Computed values

| Crystal | Case | Method | Remark | Result |
|---|---|---|---|---|
| SiO₂/GaN(11̄00) interface | Ga atom (bonded to 3 N at 1.98 to 2.03 Å and 1 Ga at 2.62 Å; 1.8 Å from the defect's centre; 3.8 Å into the GaN from the interface) at an N vacancy (charge -1; 4.4 Å into the GaN from the interface) in a stack | r²SCAN ΔSCF on HSE06 geometries | atoms' shifts narrowly missed their lab check; one small model of the interface | ΔEB(Ga 2p) with respect to the mean EB inside the GaN without the defect -0.96 eV |
| Ga-Zn-O in the amorphous phase (Ga:Zn at. ratio 1:1) | Ga atom (neighbours O at 1.89, 1.96, 2.10, 2.17 and 2.27 Å; H at 1.63 Å; nearest metal Ga at 2.97 Å; 1.63 Å from the defect) at interstitial H (charge -1; as H on metal; nearest metals Ga at 1.6 Å, Zn at 2.2 Å, Ga at 2.5 Å, Zn at 2.9 Å and Zn at 3.0 Å) | r²SCAN ΔSCF | not checked against measurements; a learned potential made the glass; usually not the lowest form at this charge; without the cell's charged background, about 0.2 eV higher per unit of positive charge | Ga 2p core-level shift (CLS) from the mean Ga binding energy in the pristine film -0.26 eV |